First-principles data

HSE06-D3(BJ) run on low-cristobalite SiO2(101) (single-silanol coverage: 4.9 nm⁻²), band of the Si-O stretch of OH bonded to Si (mixed with the bend of OH bonded to Si; motion of the slab's own bonds; 8 modes per cell) at the reacting site before the step O-H* + HfI4 → O-HfI3* + HI, cell covering 1.6 square nanometres (remark: such values missed their lab check in r2SCAN+rVV10) finished: intensity-weighted average harmonic wavenumber = 928 cm⁻¹